monoclinic LaSnTe3 [C2/m] | r2SCAN shifted to the HSE06 gap + spin-orbit coupling | long-wavelength refractive index 3.61 | ε∞ 13.1 | optical constant n at 589 nm 4.52 | long-wavelength Δn 0.727 | birefringence at 589 nm 0.851 | direct absorption onset at α = 1 μm⁻¹ 0.97 eV